Within DFT (r2SCAN), θ-Al2Cu is found to have a resistivity at room temperature with current parallel to a of 5.7 μΩ·cm and a ρ (I ∥ c) at room temperature of 5.4 μΩ·cm. When it is measured, the resistivity is 8 μΩ cm (body-centered tetragonal) and the resistivity is 7 μΩ cm (θ, body-centred tetragonal, 293 K).
1:2 ordered perovskite Ta2MgBa3O9 was studied in DFT (r2SCAN), where its u_rms,∥c(O, 298 K) equals 0.081 Å and its rms displacement of O perpendicular to c at 298 K equals 0.081 Å.